Measurements on unstrained CdIn2Te4 (I-4) find a = 6.2 Å. Measurements on unstrained CdIn2Te4 (defect chalcopyrite, I-4) find a density of 5.9 g/cm³. According to PBEsol, defect chalcopyrite CdIn2Te4 (+1.6% uniaxial strain along [001]) has a length of lattice vector a of 6.198 angstrom, a lattice constant c of 12.62 angstrom, a crystal density of 5.840 g/cm^3, a mean NN distance of 2.810 angstrom, a shortest Cd nearest-neighbour distance of 2.821 angstrom and a maximum first-shell bond length around cadmium of 2.821 angstrom.